freestanding (011)-oriented ZrO2 thin film 8 cation layers thick, cut from the ferroelectric orthorhombic Pca2_1 phase, polar axis c, in-plane lattice relaxed, with areas as cut, with 1 × (OH⁻ added on the positive face and H⁺ added on the negative face) per 38 Å² cell
functional: r²SCAN+rVV10
remark: not checked against measurements
interlayer relaxation between cation layers 7 and 8 relative to the bulk (numbered from the positive polar surface): -8.7 %

freestanding (110)-oriented Hf0.5Zr0.5O2 thin film 8 cation layers thick, cut from the ferroelectric orthorhombic Pca2_1 phase, polar axis c, Hf and Zr in alternate planes, with 1 × (3 O replaced by 2 N) on each face per 37 Å² cell
functional: r²SCAN+rVV10
remark: not checked against measurements
(d_7,8 − d_bulk)/d_bulk for cation planes numbered from the face with higher E_vac: -9.3 %

a free-standing (011) film of 8 cation layers cut from polar orthorhombic (Pca21) HfO2, polar axis c, 1×2 cell, with 1 × (O²⁻ added on the positive face and O²⁻ taken off on the negative face) per 74 Å² cell
functional: r²SCAN+rVV10
remark: not checked against measurements
interlayer relaxation between cation layers 7 and 8 relative to the bulk (numbered from the positive polar surface): -9.8 %